Na3TeF (Pm-3m), at 4 GPa by G0W0+BSE → refractive index at 589 nm with excitons 2.146
Sn2GeSiO8 (Cmmm) by HSE06+BSE → refractive index at 589 nm with excitons 1.983